Computed values

At the r2SCAN+rVV10 level, the reaction Ge2H6(g) → GeH3* + GeH3* (dissociative adsorption) at two neighbouring rebonded atoms at a step's foot (bare Si and bare Si) on Si(001)-(2×1) with SB steps having rebonded edges and H passivation away from the reaction site (4.73 nm² supercell) shows a TS bond distance Ge-Si, shorter of the two bonds formed in the reaction of 2.74 angstrom, a TS bond distance Ge-Si, longer of the two bonds formed in the reaction of 3.09 angstrom, a transition-state interatomic distance of the Ge–Ge bond broken in the reaction of 2.53 angstrom and a lower bound on ν‡ (imaginary mode, absolute value) of 159 cm-1.